Simulation summary

Calculations on Si–Co–Si-terminated CoSi₂(111) dosed from the pristine state to 0.9 adsorbed Cl per nm² (A = 1.10 nm² per surface cell) with rev-vdW-DF2//r2SCAN+rVV10 yield a WF of 5.21 eV and a work function shift with respect to the unmodified surface of -0.09 eV.